Interstitial Au in ZrO2 (space group Pca21) was studied in r2SCAN, where its nearest-neighbor Au-O distance (charge state +4) equals 1.97 Å, its nearest-neighbor Au-O distance (charge state +3) equals 1.96 Å and its nearest-neighbor Au-O distance (charge state +1) equals 2.10 Å.
The Au$_\text{Hf}$ defect in orthorhombic HZO (HfZrO$_{4}$) (space group Cmmm) was studied in DD-RSH-CAM, where its nearest-neighbor Au-O distance (charge state -3) equals 2.10 Å and its Δr(Au) from the lattice site, q = -3 equals 0.93 Å.